Simulation summary

compound & symmetry & case & method & result \\
\hline
CsCl-type LaTl & Pm-3m & (110) surface plane, 8.3 Å film & DFT (PBEsol) & DOS within ~0.2 eV of E$_F$ 1.628 states/eV per atom \\
Y4Ru3Ni & I4/mmm & - & PET-OMat-S (machine-learned potential) & formation enthalpy -0.32 eV per atom \\